HSE06@PBE predicts that potassium yttrium tetrafluoride (R-3m, no. 166) has a computed direct band gap of 9.248 eV.
PBE0@PBE gives lithium hexafluoroarsenate (R-3, no. 148) (-1% [11-20] uniaxial strain) a computed band gap of 8.4 eV.
PET-MAD-S 1.6 (machine-learned potential) gives antifluorite lithium oxide ((111)-plane biaxial strain: -2%) a wavenumber of the lowest-lying optical phonon at the Brillouin zone centre (negative if imaginary) of 448.7 cm-1.
GGA-PBE predicts that TlAlH4 (I4/mcm, no. 140) ((001)-plane biaxial strain: +4.5%) has a hole eff. mass (directional harmonic avg.) of 0.407 m_e, an energy relative to the unstrained structure of 8.086 meV per atom and an average in-plane normal stress (+ tensile, − compressive) of 2.343 GPa.